crystal & symmetry & theory & result \\
\hline
Ta₃B₂ & P4/mbm, No. 127 & r²SCAN & width of the hyperbolic range of photon energy 0.00 eV; chroma C* 2; lightness L* 77; redness a* 0.00; yellowness b* 2; least plasma energy over polarisations 4.32 eV \\
Au₅Ca₄Ge₃ & P6̄m2, No. 187 & r²SCAN & width of the hyperbolic range of photon energy 0.18 eV; chroma C* 1; lightness L* 73; redness a* 1; yellowness b* -1; least plasma energy over polarisations 2.84 eV \\
Ta5W2 & R-3m & r²SCAN & width of the hyperbolic range of photon energy 0.00 eV; chroma C* 1; lightness L* 76; redness a* 0.00; yellowness b* 0.0; least plasma energy over polarisations 5.93 eV \\
PtIr₃ & R3̄m, No. 166 & r²SCAN & width of the hyperbolic range of photon energy 0.00 eV; chroma C* 1; lightness L* 90; redness a* 0.00; yellowness b* 1; least plasma energy over polarisations 6.21 eV \\
Sc4Ru7Ge6 & Im-3m & r²SCAN & width of the hyperbolic range of photon energy 0.00 eV; chroma C* 1; lightness L* 77; redness a* 0.00; yellowness b* 1; least plasma energy over polarisations 2.26 eV \\
Zr₄GeC₃ & P6₃/mmc, No. 194 & r²SCAN & width of the hyperbolic range of photon energy 0.00 eV; chroma C* 3; lightness L* 75; redness a* 2; yellowness b* 2; least plasma energy over polarisations 3.86 eV \\
W₂Si & Fddd, No. 70 & r²SCAN & width of the hyperbolic range of photon energy 0.00 eV; chroma C* 4; lightness L* 77; redness a* 2; yellowness b* 3; least plasma energy over polarisations 2.77 eV \\
AlLa₃O & Pm3̄m, No. 221 & r²SCAN & width of the hyperbolic range of photon energy 0.00 eV; chroma C* 3; lightness L* 82.5; redness a* 3; yellowness b* 0.0; least plasma energy over polarisations 3.86 eV \\
Ti3NbIr2 & Cmmm & r²SCAN & width of the hyperbolic range of photon energy 0.00 eV; chroma C* 7; lightness L* 84; redness a* 0.00; yellowness b* 7; least plasma energy over polarisations 3.42 eV \\
SnGa₃Sr₂ & P6/mmm, No. 191 & r²SCAN & width of the hyperbolic range of photon energy 0.00 eV; chroma C* 11; lightness L* 76.9; redness a* -4; yellowness b* 10; least plasma energy over polarisations 2.61 eV \\
Ti4ZnBi2 & I4/mcm & r2SCAN+rVV10 & width of the hyperbolic range of photon energy 0.00 eV; chroma C* 2; lightness L* 74.6; redness a* 0.00; yellowness b* 2; least plasma energy over polarisations 1.69 eV \\
MgLaGeSi & I4₁/amd, No. 141 & r²SCAN & width of the hyperbolic range of photon energy 0.00 eV; chroma C* 1; lightness L* 76; redness a* 1; yellowness b* 0.0; least plasma energy over polarisations 2.18 eV \\
BiRhSb & P2₁/c, No. 14 & r²SCAN & width of the hyperbolic range of photon energy 0.00 eV; chroma C* 2; lightness L* 79; redness a* -1; yellowness b* -2; share of sunlight that a flat surface absorbs 45 % \\
CoTi4S8 & C2/m & r²SCAN & width of the hyperbolic range of photon energy 0.00 eV; chroma C* 3; lightness L* 66; redness a* 1; yellowness b* 3; least plasma energy over polarisations 1.28 eV \\
NiNbAs & Pnma, No. 62 & r²SCAN & width of the hyperbolic range of photon energy 0.00 eV; chroma C* 2; lightness L* 76; redness a* 2; yellowness b* 0.0; least plasma energy over polarisations 2.05 eV \\
SmSnBi & Cmcm & r2SCAN+rVV10 & width of the hyperbolic range of photon energy 0.00 eV; chroma C* 5; lightness L* 77; redness a* 5; yellowness b* 2; least plasma energy over polarisations 2.65 eV \\
Nb2Co3Si & P63/mmc & r²SCAN & width of the hyperbolic range of photon energy 0.00 eV; chroma C* 2; lightness L* 80.4; redness a* -1; yellowness b* -1; least plasma energy over polarisations 2.15 eV \\
HfGe2 & Cmcm & r²SCAN & width of the hyperbolic range of photon energy 0.00 eV; chroma C* 3; lightness L* 80; redness a* 1; yellowness b* 3; least plasma energy over polarisations 2.45 eV \\
Bi₃Ba₂ & Immm, No. 71 & r²SCAN & width of the hyperbolic range of photon energy 0.38 eV; chroma C* 2; lightness L* 76.5; redness a* 2; yellowness b* 2; least plasma energy over polarisations 1.01 eV \\
L10 PdZn & P4/mmm & r²SCAN & width of the hyperbolic range of photon energy 0.00 eV; chroma C* 8; lightness L* 80; redness a* 1; yellowness b* 8; least plasma energy over polarisations 6.38 eV \\
Al₃AuNb₂ & P6₃/mmc, No. 194 & r²SCAN & width of the hyperbolic range of photon energy 0.00 eV; chroma C* 2; lightness L* 79; redness a* -1; yellowness b* 2; least plasma energy over polarisations 1.93 eV \\
Sn₅SbTe₄ & I4/mmm, No. 139 & r²SCAN & width of the hyperbolic range of photon energy 0.00 eV; chroma C* 4; lightness L* 88; redness a* 4; yellowness b* -1; least plasma energy over polarisations 2.39 eV \\
GaHfScGe₃ & Amm2, No. 38 & r²SCAN & width of the hyperbolic range of photon energy 0.00 eV; chroma C* 2; lightness L* 78; redness a* 2; yellowness b* -1; least plasma energy over polarisations 4.10 eV \\
Co₂Fe & P4/mmm, No. 123 & r²SCAN & width of the hyperbolic range of photon energy 0.00 eV; chroma C* 3; lightness L* 76; redness a* 3; yellowness b* -1; least plasma energy over polarisations 6.99 eV \\